First-principles data

Within r2SCAN-D4/SMD//B3LYP-D4 with no outer waters, the aqueous conversion of [WO2(C2H4NO2)(OH)(H2O)] (distorted octahedral, singlet, ligand bound by 1 O on N and 1 carbonyl O, protonated at amide N) to [WO2(C2H4NO2)(OH)] (trigonal bipyramidal, singlet, ligand bound by 1 O on N and 1 carbonyl O, protonated at amide N) (balanced by liquid water; ligand, in any protonation state: acetohydroxamate) (remark: not checked against measurements) is found to have a standard free energy change ΔG° at 25 °C of 10.4 kJ mol⁻¹.

An O atom (of a hydroxyl; neighbours Zn at 2.03 Å (which has 5 O), Zn at 2.10 Å (4 O), In at 2.23 Å (5 O); H at 0.976 Å; 0.98 Å from the defect) at interstitial H (charge +1; as a hydroxyl; nearest metals Zn at 2.5 Å, Zn at 2.6 Å, In at 2.8 Å, Zn at 2.9 Å and Zn at 3.0 Å) in amorphous In-Ga-Zn-O (In:Ga:Zn = 2:1:2) was studied in r2SCAN meta-GGA (remark: not checked against measurements; a learned potential made the glass; without the cell's charged background, about 0.2 eV higher per unit of positive charge; with the core hole its sign may differ), where its initial-state O 1s core-level binding energy shift relative to the O average in the defect-free film equals 1.67 eV and its initial-state O 1s core-level shift (CLS) from the same atom's binding energy in the pristine structure equals 2.10 eV.

Within DFT-LDA, the anatase modification of TiO2 ((101) film at -2% biaxial strain, space group C2/m, the ideal anatase cell's axes) (remark: the same calculation in PBEsol on the r2SCAN+rVV10 structure missed its lab check) is found to have an optical dielectric constant along the a axis of 6.67, a b-axis optical permittivity of 7.06 and an optical dielectric constant along the c axis of 6.21.

the formation of the SiH2I⁺/H⁻ ion pair in electron collisions with free SiH3I molecules was studied in ωB97M-V//ωB97X-D3(BJ) (remark: not checked against measurements), where its 0 K thermochemical threshold energy equals 10.63 eV.

Within r2SCAN+rVV10, an N atom (bonded to 3 C; one of 2 alike) of intact adsorbed 1,3-dimethylimidazol-2-ylidene on dehydrated amorphous SiO2 with strained, exposed Si sites and 1.4 free OH/nm² (coverage 0.69 per nm²) (remark: one small patch, and a learned potential made the glass; the surface is metastable, as it has a lower form) is found to have a shortest N–C bond length of 1.35 Å, a length of the longest nitrogen–carbon bond of 1.46 Å and a perpendicular height above the outermost heavy atom of the adsorbate-free substrate of 1.0 Å.

Within transition-state theory on ωB97M-V//r2SCAN+rVV10, the reaction C4H12NOSi* + H2 → C4H13NOSi + H* at a full inhibitor layer of bis(dimethylamino)dimethylsilane (bound by SiMe2(NMe2)2 + H* → SiC4H12N* + C2H7N; 1.7 per nm²) on amorphous HfO2 with 6.7 OH per 100 Å² of surface (1.19 nm² cell, gas at 10 Pa) (remark: r2SCAN+rVV10 missed its lab check on layers' densities and losses; one patch of a glass that a learned potential made) is found to have an Arrhenius activation energy for reaction from the adsorbed state (250 °C) of 1.50 eV, a log10(k/s⁻¹) from the adsorbed state at 250 °C of -5.7, a log10(k_−1/s⁻¹) for the reverse step at 250 °C of 7.2, a k_B T² d ln k_des/dT for the gaseous product at 250 °C of 1.48 eV, a log10 of the desorption rate constant of the gaseous product in s⁻¹ at 250 °C of 5.0 and a log10 of the probability of reaction per gas-surface collision at 250 °C of -20.0.

the aqueous conversion of [Co(CO3)(H2O)4] (distorted octahedral, quartet, ligand bound by 2 O) to [Co(CO3)(H2O)5] (octahedral, quartet, ligand bound by 1 O) (balanced by liquid water; ligand, in any protonation state: carbonate) was studied in LC-ωPBE-D3(BJ)/SMD//B3LYP-D4 with no outer waters (remark: not checked against measurements), where its standard free energy change ΔG° at 25 °C equals 16.6 kJ mol⁻¹.

An O atom (bonded to 1 Si at 1.60 Å and 2 Hf at 2.09 to 2.23 Å; 0.1 Å into the amorphous HfO2 from the SiO2/HfO2 interface nearest the channel's lower face) in a stack of HfO2/SiO2 on Si0.75Ge0.25(001) strained to Si was studied in HSE06 hybrid DFT (remark: one small model of the interface; the alloy is an ordered stand-in), where its net charge on O from ground-state IAO population analysis equals -0.86 e.

I_{i} migration in Rh in Fm-3m (on the way I takes a site of Rh and pushes that atom out, under 1 bar each of HI and H2, as if the solution stayed dilute and no compound formed) was studied in PBEsol + harmonic transition-state theory on rescaled r2SCAN geometries and vibrations (remark: not checked against measurements; the small cell strains the interstitial, raising its energy; the small cell strains the saddle, raising its energy; one saddle of the network is mostly a move of host atoms, with an assumed prefactor; the barrier differs much at the rougher settings that chose the path), where its base-10 logarithm of the permeability in atoms per meter per second at 100 °C equals -111.1, its base-10 logarithm of the permeability in atoms per meter per second at 400 °C equals -53.8 and its base-10 logarithm of the permeability in atoms per meter per second at 800 °C equals -27.1.

A Ga atom (neighbours O at 1.88, 1.92, 1.96 and 1.97 Å; H at 1.86 Å; nearest metal In at 3.01 Å; 1.86 Å from the defect) at an O vacancy holding one H (charge +1; as H on metal; the missing O was bonded to 3 In and 1 Ga; nearest metals Ga at 2.0 Å, In at 2.3 Å, In at 2.4 Å, In at 2.5 Å and In at 2.9 Å) in amorphous In-Ga-Zn-O (In:Ga:Zn = 3:1:1) was studied in LAK ΔSCF on r2SCAN geometries (remark: not checked against measurements; a learned potential made the glass; without the cell's charged background, about 0.2 eV higher per unit of positive charge), where its ΔBE(Ga 2p) relative to the Ga mean in the defect-free film equals 0.34 eV.

a substrate-free ZrO2 film 6 cation layers thick, cut parallel to the (100) plane of the non-polar Pbcn crystal (indexed on a 5.0 × 5.6 × 5.2 Å cell, with 2 H2O taken up on each face per 29 Å² cell) was studied in r2SCAN on r2SCAN+rVV10 geometries (remark: the same calculation in r2SCAN+rVV10 missed its lab check; the Pbcn crystal isn't quite a minimum), where its E_surf (mean of both faces, relative to the crystal and free H2O at 0 K) equals -0.16 J m⁻² and its mean H2O uptake energy per molecule, relative to the adsorbate-free film (negative if downhill) equals -2.025 eV.

Within HSE06 hybrid DFT, H_i in a-In-Ga-Zn-O (In:Ga:Zn = 2:1:3) (162-atom sample no. 6, Fermi level at the conduction band minimum, against ½H2) (remark: a learned potential made the glass; the activation energy is too high, to judge by measurements) is found to have an E_f + E_m (lowest formation energy, long-range migration barrier), q = +1 of 0.10 eV.

Within rev-vdW-DF2, C2H4 overlayer on Ir(211) (1.09 nm² cell) (remark: a forced packing, past saturation) is found to have an average chemisorption or physisorption energy per adsorbate at 7.3 per nm², negative if bound of -1.01 eV and an average chemisorption or physisorption energy per adsorbate at 8.2 per nm², negative if bound of -0.54 eV.

An O atom (bonded to 1 In and 3 Zn at 1.98 to 2.05 Å) in low-density non-crystalline InGaZnO4 (mass density 5.53 g/cm³) (defect-free, quenched sample 8) was studied in LAK on r2SCAN geometries (remark: such values missed their lab check; a learned potential made the glass; the sign means little, as η is near 1), where its ¹⁷O quadrupolar coupling constant C_Q equals 2.83 MHz.

Within HSE06 ΔSCF on r2SCAN+rVV10 geometries, an O atom (in C2H4O; bonded to C, and to Si of the surface) of reacted MeCHO (inserted into a surface Si-Si bond) on Si(100)-2×1 surface saturated with H–Si–Si–OH dimers, all oriented the same way within a row (coverage 0.85 per nm²) (remark: other products may be lower) is found to have an E_B(O 1s) (adsorbate-free surface E_vac = 0, calibrated to one experimental line) of 536.08 eV.

Within r2SCAN meta-GGA, an O atom (bonded to 3 In and 1 Ga; to 2 In and 1 Ga without the defect; 2.80 Å from the defect) at an O vacancy holding two H (charge 0; as two H on metals; the missing O was bonded to 3 In and 1 Ga; nearest metals Ga at 1.9 Å, In at 2.2 Å, In at 2.3 Å, In at 2.5 Å and In at 3.4 Å) in amorphous In-Ga-O with In:Ga = 2:1 (remark: such values missed their lab check; a learned potential made the glass) is found to have a ¹⁷O quadrupolar coupling constant C_Q of 4.27 MHz and an EFG tensor asymmetry of 0.28.

the gas-phase reaction SiBr3 → SiBr2 + Br was studied in PBE0-D3(BJ), where its bond-breaking enthalpy at 298 K equals 228.6 kJ mol⁻¹ and its entropy of reaction at 298 K and 1 bar equals 126 J/(mol K).

The B-Mg pair (BC–MgC) in diamond (C) (in its lowest form at each charge) was studied in r2SCAN meta-GGA, where its (0/1-) defect level above the top of the valence band equals 1.71 eV, its dε(0/-1)/dP, referenced to the VBM equals 2 meV/GPa and its ∂(E_CBM − ε(0/-1))/∂P equals 3 meV/GPa.

the aqueous cleavage of the Si-N bond of Si(NH2)2F-NH2 (a cluster model of silicon nitride) by F⁻ (3 further explicit waters, etchant at 1 mol/L, associative path) was studied in DLPNO-CCSD(T)/CBS//B3LYP-D4 plus ωB97M-V/SMD solvation (remark: this method missed its lab check), where its G(reactant complex) − G(separated reactants) at 25 °C equals 40.3 kJ mol⁻¹, its ΔG of TS1 for Si-O bond formation at 25 °C with respect to the separate reactants equals 72.5 kJ mol⁻¹, its Gibbs energy change from the separated reactants to the first intermediate (adduct) at 25 °C equals 58.7 kJ mol⁻¹, its Gibbs energy ΔG at 25 °C of transition state 2 (2 hydrogen transfers) referenced to infinitely separated reactants equals 79.9 kJ mol⁻¹, its Gibbs free energy change from the separated reactants to the second intermediate, an adduct, at 25 °C equals -7.4 kJ mol⁻¹ and its relative Gibbs energy of intermediate 3 (adduct, 25 °C, separated reactants = 0) equals -1.3 kJ mol⁻¹.

A vacant Al site (VAl) in Al5Mo in R-3c was studied in RPBE (remark: the same calculation in r2SCAN missed its lab check on diffusion in compounds), where its effective formation energy at 300 °C and exact stoichiometry equals 0.78 eV.

Within B3LYP-D4/C-PCM, the second transition state in the aqueous cleavage of the Si-N bond of Si(NH2)2-NH in the ring Si(NH2)2NH(SiH2NH) (a cluster model of silicon nitride) by HF2⁻ (3 further explicit waters, etchant at 1 mol/L, associative path; at this point: Si-N breaks) is found to have a Si–N distance to the leaving group of 2.380 Å and an imaginary frequency magnitude of 83 1/cm.

Within r2SCAN+rVV10//rev-vdW-DF2, the bond scission of adsorbed CF2O that gives CF2* and O* on ruthenium (0001) (remark: not checked against measurements) is found to have a surface reaction energy ΔE, each adsorbate in its own cell of -0.62 eV.

a free pair of neutral carbon and bromine atoms (lowest electronic state found, spin-unrestricted) was studied in scalar-relativistic r2SCAN, where its net number of unpaired spins at a separation of 0.125 Å equals 3, its net number of unpaired spins at a separation of 0.15 Å equals 3, its net number of unpaired spins at a separation of 0.2 Å equals 3, its net number of unpaired spins at a separation of 0.25 Å equals 3, its net number of unpaired spins at a separation of 0.3 Å equals 3 and its net number of unpaired spins at a separation of 0.35 Å equals 3.

Within PBEsol on r2SCAN+rVV10 geometries, a P4mm BaTiO3(001) slab between two SrO-terminated SrRuO3(001) electrodes held at the same potential (17 cation planes thick, ending in TiO2, at -1% biaxial strain, cubic perovskite SrRuO3 strained to fit the film, abrupt single-domain model) (remark: the same calculation in HSE06 missed its lab check; sensitive to spin; a band edge is near the Fermi level in r2SCAN+rVV10, so carriers may spill into the film) is found to have an n-type Schottky barrier with polarisation pointing away from the interface of 0.94 eV, a conduction-band offset from the electrode Fermi level (P toward the interface) of 0.05 eV, a hole Schottky barrier height with polarization pointing away from the interface of 0.88 eV and a hole barrier Φ_h at the interface with positive bound polarization charge of 1.77 eV.

Within r2SCAN+rVV10, β-Si3N4(0001) with surface densities of 6.0 nm⁻² NH2 and 6.0 nm⁻² NH, following replacement of 0.7 nm⁻² NH2 with Br (1.50 nm² cell) (remark: from a provisional projection) is found to have a pre-modification mean ICOHP of the back bonds to N that survive, at surface Si that becomes bonded to 1 added Br of -8.21 eV and an average Si-N back-bond ICOHP after surface modification (unbroken bonds, surface Si with 1 added Br) of -8.33 eV.

the aqueous conversion of [Mn(HO2)(OH)(H2O)4] (octahedral, sextet, ligand bound by 1 O, protonated at O) to [Mn(H2O2)(OH)2(H2O)3] (octahedral, sextet, ligand bound by 1 OH, protonated at O and coordinated O) (balanced by liquid water; ligand, in any protonation state: peroxide) was studied in r2SCAN-D4/SMD//B3LYP-D4 with no outer waters (remark: not checked against measurements), where its standard free energy change ΔG° at 25 °C equals -3.1 kJ mol⁻¹.

The reaction Mn* + 2 Cl* + PMe3(g) → Mn vacancy + MnCl2(PMe3)(g) at a top Mn atom (originally bonded to 5 Cl) on (10-14) MnCl2 (1.58 nm² cell) was studied in r2SCAN+rVV10 (remark: not checked against measurements), where its total reaction energy per atom removed equals 1.65 eV.

a Si dangling bond (backed by three Si) near the interface of HfO2/SiO2 on Si(001) (model 2) (0.6 Å into the Si from interface 4, the lower (001) face of Si against SiO2) was studied in HSE06 hybrid DFT (remark: one site in one model; one charge is only metastable; this method failed its lab check), where its E − E_v of Si for the vertical +1 → 0 transition equals 0.15 eV, its E_rel (q: +1 → 0, after the vertical transition) equals 0.27 eV and its ΔQ (+1/0) equals 2.6 amu^½ Å.

antipolar orthorhombic (Pbca) Hf0.5Zr0.5O2 with Al on 6.25% of the cation sites and compensating vacancies on 1.56% of the O sites (clamped to the polar phase's (111) plane at 0% biaxial strain, in its own lowest orientation, one quasi-random Hf15Zr15Al2O63 cell) was studied in r2SCAN+rVV10 (remark: not checked against measurements), where its energy above the polar Pca2_1 film equals -1.5 meV per formula unit.

An O atom (bonded to 3 Ga at 1.86 to 1.89 Å) in amorphous Ga-Zn-O with Ga:Zn = 1:1 (defect-free, quenched sample 1) was studied in HSE06 on r2SCAN geometries (remark: such values missed their lab check; a learned potential made the glass), where its ¹⁷O quadrupolar coupling constant C_Q equals 5.64 MHz.

Within transition-state theory on CCSD(T)//PBE0-D3(BJ) with Lindemann falloff, the gas-phase reaction MoO2(acac)2 → MoO2(CH3C(O)CHC(CH2)O) + Hacac (Hacac: acetylacetone (enol), acac: acetylacetonate) (remark: the same calculation in ωB97M-V missed its lab check on main-group rates; the saddle lies below the separated products) is found to have a log10(k_uni/s⁻¹) at 300 °C, 100 Pa N2 buffer gas of -4.4.

The reaction HfCp(NMe2)3 → Hf(C5H5)(NMe2)2* + NMe2* (HfCp(NMe2)3 = (cyclopentadienyl)tris(dimethylamido)hafnium) at a full inhibitor layer of isopropanol (bound by iPrOH → C3H7O* + ½ H2; 4.0 per nm²) on bare W(110) (1.48 nm² cell) was studied in r2SCAN+rVV10, where its interatomic distance between the reacting hafnium and nitrogen atoms at the transition state equals 2.93 Å and its interatomic distance between the reacting nitrogen and tungsten atoms at the transition state equals 2.44 Å.